First-principles data

With r²SCAN, we obtain for the (112) surface of TiAl2Si [I-4m2] a surface energy per unit area of 1.37 J/m^2.

With r²SCAN+rVV10, we obtain for Rb3SbTe4 [#217] a crystallographic density D_x of 4.47 g cm⁻³, a decomposition energy ΔE_d (compound minus competing phases) of 22 meV atom⁻¹ and a cohesive energy of the solid of 2.73 eV atom⁻¹.